DFT results

monoclinic PtHfS4 (P2/m) | HSE06 hybrid DFT | theoretical minimum direct energy gap: 1.898 eV
orthorhombic HfSi (hafnium monosilicide) (Cmmm) | MACE-MPA-0 (machine-learned potential) | lowest zone-center optical phonon frequency (negative if imaginary): 29.90 1/cm
orthorhombic NbRuO4 (Cmmm), (001) biaxial strain, ε = -2.4% | DFT (PBE) | distance from Ru to its farthest first-shell neighbor: 2.019 Å | strain along the (001) plane normal: 3.175 %
rhombohedral FeMn3Si4 (R3), [0001] axis strained uniaxially by +1% | MACE-MPA-0 (machine-learned potential) | cell volume per atom: 11.6 Å³/atom